DFT results

Within PBEsol, Mg2Sn2Se3Te [Cm, monoclinic] (remark: doubtful: the gap is so narrow that the bands may be inverted) is found to have a directionally averaged hole effective mass (harmonic mean) of 0.238 m_0.
Ca2Sc2O5 [C2/m, monoclinic] was studied in PBEsol (remark: doubtful), where its directionally averaged hole effective mass (harmonic mean) equals 1.403 m_0.